When Ti₃Pd₄Sb₄ (space group I4̄2m, tetragonal) is calculated with r2SCAN meta-GGA (remark: signs depend on the cell's orientation), the ions' part of the Pockels coefficient (r63) is -0.52 pm/V and the ions' part of the Pockels coefficient (r41) is -0.48 pm/V.

When Be₂GeSiN₄ (space group I4̄, tetragonal) is calculated with r2SCAN meta-GGA (remark: signs depend on the cell's orientation), the ions' part of the Pockels coefficient (r51) is 0.04 pm/V, the ions' part of the Pockels coefficient (r63) is -0.46 pm/V, the ions' part of the Pockels coefficient (r13) is -0.01 pm/V and the ions' part of the Pockels coefficient (r41) is -0.54 pm/V.

We ran r2SCAN meta-GGA on kappa-Al₂O₃ (remark: signs depend on the cell's orientation) and found that its ions' part of the Pockels coefficient (r13) is -0.05 pm/V and its ions' part of the Pockels coefficient (r51) is 0.08 pm/V.

When AgCuAl₂S₄ (space group I4̄2m, tetragonal) is calculated with r2SCAN meta-GGA (remark: signs depend on the cell's orientation), the ions' part of the Pockels coefficient (r63) is 0.25 pm/V and the ions' part of the Pockels coefficient (r41) is 0.69 pm/V.

We ran r2SCAN meta-GGA on 14H-SiC (remark: signs depend on the cell's orientation) and found that its ions' part of the Pockels coefficient (r13) is -0.25 pm/V and its ions' part of the Pockels coefficient (r51) is -0.24 pm/V.

We ran r2SCAN meta-GGA on Al₅As₃S₃ (space group Pmm2, orthorhombic) (remark: signs depend on the cell's orientation) and found that its ions' part of the Pockels coefficient (r51) is 0.23 pm/V, its ions' part of the Pockels coefficient (r23) is -0.38 pm/V, its ions' part of the Pockels coefficient (r42) is -0.44 pm/V, its ions' part of the Pockels coefficient (r13) is 0.45 pm/V and its ions' part of the Pockels coefficient (r33) is 0.10 pm/V.

We ran r2SCAN meta-GGA on c-BN (remark: signs depend on the cell's orientation) and found that its ions' part of the Pockels coefficient (r41) is 0.61 pm/V.

We ran r2SCAN meta-GGA on CaAl₂SiN₄ (space group Pmn2₁, orthorhombic) (remark: signs depend on the cell's orientation) and found that its ions' part of the Pockels coefficient (r33) is -0.28 pm/V.

We ran r2SCAN meta-GGA on MgAl₂GeN₄ (space group I4̄2m, tetragonal) (remark: signs depend on the cell's orientation) and found that its ions' part of the Pockels coefficient (r63) is -0.85 pm/V and its ions' part of the Pockels coefficient (r41) is -0.70 pm/V.

When GaAl2N3 (space group Cm) is calculated with r2SCAN meta-GGA (remark: signs depend on the cell's orientation), the ions' part of the Pockels coefficient (r51) is -0.86 pm/V, the ions' part of the Pockels coefficient (r11) is 0.60 pm/V, the ions' part of the Pockels coefficient (r13) is -0.75 pm/V, the ions' part of the Pockels coefficient (r21) is -0.60 pm/V, the ions' part of the Pockels coefficient (r33) is 0.44 pm/V and the ions' part of the Pockels coefficient (r62) is -0.40 pm/V.

When ZnGaAlF6 (space group P312) is calculated with r2SCAN meta-GGA (remark: signs depend on the cell's orientation), the ions' part of the Pockels coefficient (r41) is -0.89 pm/V and the ions' part of the Pockels coefficient (r22) is -0.38 pm/V.

When CuAl3P2Se2 (space group P-4m2) is calculated with r2SCAN meta-GGA (remark: signs depend on the cell's orientation), the ions' part of the Pockels coefficient (r51) is -0.09 pm/V and the ions' part of the Pockels coefficient (r13) is 0.24 pm/V.

When Ga₂AlN₃ (space group Imm2, orthorhombic) is calculated with r2SCAN meta-GGA (remark: signs depend on the cell's orientation), the ions' part of the Pockels coefficient (r23) is -0.72 pm/V, the ions' part of the Pockels coefficient (r51) is 0.69 pm/V, the ions' part of the Pockels coefficient (r42) is -0.70 pm/V, the ions' part of the Pockels coefficient (r13) is 0.63 pm/V and the ions' part of the Pockels coefficient (r33) is -0.02 pm/V.

We ran r2SCAN meta-GGA on CuAlTeS (space group I2₁2₁2₁, orthorhombic) (remark: signs depend on the cell's orientation) and found that its ions' part of the Pockels coefficient (r52) is 0.70 pm/V, its ions' part of the Pockels coefficient (r41) is 0.51 pm/V and its ions' part of the Pockels coefficient (r63) is 0.48 pm/V.